First-principles data

With r2SCAN + spin-orbit coupling, we obtain for CsKGeSe₂S (C2/m, #12) a valence-band spin splitting of 0.00 meV, a valence-band spin-splitting coefficient α of 0.00 eV Å, a spin-orbit-induced spin splitting in the conduction band of 0.00 meV and a spin-splitting parameter α of the conduction band of 0.00 eV Å.